When TaRhP (space group Pnma, No. 62) is calculated with TASK, the density of states within about 0.4 eV of the Fermi energy is 0.504 states/eV per atom.
We ran MS-B86bl on a neutral Mg interstitial in BaMg11Zn (space group C2/m) (52-atom cell, from the pure elements) (remark: doubtful: it includes the strain energy of another functional's geometry) and found that its energy of formation is 1.31 eV.
We ran PBEsol on a (1 0 0) slab of Fe₄Pd₄Ni (space group I4/mmm, No. 139) (8.0 Å film) and found that its surface formation energy is 2.14 J/m^2.
When a neutral Scᵢ center in Sc₂Ni₅Cu₅ (space group Pmmm, No. 47) (24-atom cell, from the pure elements) is calculated with optPBE-vdW (remark: doubtful: it includes the strain energy of another functional's geometry), the energy of formation is 1.10 eV.
When a neutral Yᵢ center in Y₈C₄Bi (space group C2/m, No. 12) (26-atom cell) is calculated with r2SCAN, the largest displacement of a host atom is 1.312 Å.
We ran LDA on a (0001) slab of Cu₂Sn₃ (about 13 Å thick) and found that its work function φ is 4.36 eV.
We ran MS-PBEl on a neutral Nbᵢ center in NbMoN (space group P3m1, No. 156) (27-atom cell) and found that its density of states within about 0.4 eV of the Fermi energy is 0.500 states/eV per atom.
We ran rMS-RPBEl on LaIrGa₃ (space group Fmm2, No. 42) and found that its volume is 19.8 Å^3/atom.
When a neutral V_Hg center (site 2 of 2) in Hg₃ZrSe₂Cl₆ (space group P2₁/c, No. 14) (24-atom cell) is calculated with r2SCAN50, the computed largest eigenvalue gap in the neighborhood of the Fermi level is 4.939 eV, the computed gap between the highest occupied and lowest unoccupied levels is 4.939 eV, the net spin magnetisation per cell is 2 μB and the maximum spin magnetic moment on a single atom is 0.649 μB.
When HfVN₂ (space group P4/mmm, No. 123) is calculated with HSE06, the density of states within about 0.4 eV of the Fermi energy is 0.570 states/eV per atom.
We ran HSE06 on a (1 1 0) slab of MnIrCoAl (space group F4̄3m, No. 216) (6.2 Å film) (remark: doubtful) and found that its work function φ is 4.56 eV.
We ran r2SCAN+SOC on SrMgAu5 (space group I-4m2) and found that its density of states within about 0.2 eV of the Fermi energy is 0.338 states/eV per atom.
When Mg₂AgPd₃Zn₂ (space group Fmmm, No. 69) is calculated with PBEsol, the bulk elastic modulus is 122 GPa.
When a neutral V_Hf center (site 2 of 5) in Hf₈C₃N₃ (space group P1̄, No. 2) (28-atom cell, from the pure elements) is calculated with MS1 (remark: doubtful: it includes the strain energy of another functional's geometry), the energy of formation is 3.25 eV.
We ran r2SCAN on a Pt_Al center in Mn₂CoAl (space group F4̄3m, No. 216) (1 in 8) (remark: doubtful) and found that its energy of substitution is 0.61 eV.
When a (1 0 0) slab of orthorhombic In₂W₃O₁₂ (13.5 Å film) is calculated with r2SCAN+D3(BJ), the EA is 3.91 eV.